Simulation summary

Ru in No. 194, niobium on a ruthenium site at an I1-type (0001) stacking fault / r²SCAN / net atomic charge of Nb from Bader analysis, site nearest the fault plane 1.30 e / distance between niobium and its closest atom, for Nb on the site nearest the fault plane 2.698 Å / Bader charge of Nb far from the fault 1.31 e / d_NN(Nb) far from the fault 2.668 Å / relaxation volume Ω_rel in the bulk-like region distant from the fault 4.0 Å3
W in No. 229, niobium on a tungsten site at a coherent twin boundary (CTB) on (112) / r²SCAN / net atomic charge of Nb from Bader analysis, site nearest the fault plane 0.87 e / distance between niobium and its closest atom, for Nb on the site nearest the fault plane 2.764 Å / Bader charge of Nb far from the fault 0.85 e / d_NN(Nb) far from the fault 2.76 Å / relaxation volume Ω_rel in the bulk-like region distant from the fault 1.7 Å3
Nb on Ti's site in amorphous Ti42C17N41, mean over sites / r²SCAN (remark: a learned potential made the glass) / Bader charge of Nb 1.98 e / volume assigned to niobium by Bader partitioning of the charge density 11.2 Å3 / μ(Nb) 0.0 μ_B / first-neighbour distance of the Nb atom 2.03 Å
Nb/1H-MoS2 free-standing monolayer with two adjacent top-face S monovacancies (one Nb atom), adatom arriving from the upper side, at its relaxed position / r2SCAN+rVV10 / Bader charge of Nb 0.97 e / Hirshfeld spin moment of Nb 0.20 μ_B / N↑ − N↓ 1 μ_B / r_min(Nb–Mo) 2.49 Å / r_min(Nb–S) 2.56 Å